Computed values

formula, space group, method, "electrons per atom (filled shells, V 3d)", "band centre from the Fermi level (filled shells, V 3d) [eV]", "electrons per atom (filled shells, Cr 3d)", "band centre from the Fermi level (filled shells, Cr 3d) [eV]", "electrons per atom (filled shells, Si 3p)", "band centre from the Fermi level (filled shells, Si 3p) [eV]"
monoclinic V4Cr2Si3C3, "C2/c, No. 15", DFT (r2SCAN), 4.0, -2.92, 5.2, -2.89, 2.8, -4.23